{"compound": "tetragonal LaEr2Tl", "space_group": "P4/mmm", "method": "GGA-PBEsol", "density ρ [g/cm3]": 9.298, "mean NN distance [Å]": 3.338, "lattice parameter a [Å]": 3.618, "c-axis lattice parameter [Å]": 9.248, "⟨d_NN⟩ (Tl site, 12-fold coordination) [Å]": 3.369}
{"compound": "orthorhombic In2Al2NSb3", "space_group": "Amm2", "method": "r²SCAN", "density ρ [g/cm3]": 4.913, "mean NN distance [Å]": 2.348, "lattice parameter a [Å]": 4.396, "lattice parameter b [Å]": 7.170, "c-axis lattice parameter [Å]": 14.22, "⟨d_NN⟩ (Sb site, 4-fold coordination) [Å]": 2.792}
{"compound": "LuAgOS", "space_group": "Cmme", "method": "r²SCAN", "density ρ [g/cm3]": 8.049, "mean NN distance [Å]": 2.323, "lattice parameter a [Å]": 5.419, "lattice parameter b [Å]": 5.431, "c-axis lattice parameter [Å]": 9.278, "⟨d_NN⟩ (Ag site, 2-fold coordination) [Å]": 2.446}
{"compound": "tetragonal ordered Mg2.5Cd0.5Zn2Sn", "space_group": "I4/mmm", "method": "r²SCAN", "density ρ [g/cm3]": 5.186, "mean NN distance [Å]": 2.889, "lattice parameter a [Å]": 4.372, "c-axis lattice parameter [Å]": 24.55, "mean separation ⟨d⟩ between magnesium and its 8 closest neighbors [Å]": 2.953, "mean separation ⟨d⟩ between cadmium and its 8 closest neighbors [Å]": 2.895}